Computed values

* Ti₂CoIrSb₂ (space group P4̄m2): PET-OMat-S (machine-learned potential) mixing enthalpy with respect to F4̄3m TiCoSb and F4̄3m TiIrSb 14.49 meV/atom